First-principles data

Q: What does r2SCAN give for an O atom (bonded to 1 Ga and 2 Zn; to 2 Ga and 2 Zn without the defect; 3.25 Å from the defect) at an O vacancy (charge 0; the missing O was bonded to 1 In, 1 Ga and 1 Zn; nearest metals Zn at 1.3 Å, Ga at 2.0 Å, In at 2.4 Å, Ga at 3.2 Å and Ga at 3.5 Å) in amorphous InGaZnO$_{4}$ cooled from the melt at 270 K/ps (remark: not checked against measurements; a learned potential made the glass; with the core hole its sign may differ)?
A: The initial-state ΔBE(O 1s) vs. the O mean in the defect-free film is -0.22 eV and the initial-state O 1s core-level binding energy shift relative to the same atom in the defect-free structure is -0.16 eV.